Within r2SCAN+rVV10, the reaction O-H* + MoO2Cl2 → O-MoO2Cl* + HCl at a full inhibitor layer of (dimethylamino)trimethylsilane (bound by SiMe3(NMe2) + H* → SiC3H9* + C2H7N; 2.8 per nm²) on a-SiO₂ with an OH site density of 4.1 sites/nm² (1.45 nm² cell) (remark: one patch of a glass that a learned potential made; the slab has a lower form) is found to have a reacting H-Cl distance at the transition state of 1.49 Å, a reacting Mo-O distance at the transition state of 2.00 Å, a reacting O-H distance at the transition state of 1.25 Å and a reacting Mo-Cl distance at the transition state of 2.91 Å. The reaction O-H* + MoCl5 → O-MoCl4* + HCl at a full inhibitor layer of CF3COOH (bound by CF3COOH + OH* → C2O2F3* + H2O; 3.6 per nm²) on a-Al₂O₃ with an OH site density of 7.2 sites/nm² (1.11 nm² cell) was studied in r2SCAN+rVV10 (remark: one patch of a glass that a learned potential made; the slab has a lower form), where its reacting H-Cl distance at the transition state equals 1.47 Å, its reacting Mo-O distance at the transition state equals 2.01 Å, its reacting O-H distance at the transition state equals 1.36 Å and its reacting Mo-Cl distance at the transition state equals 2.69 Å.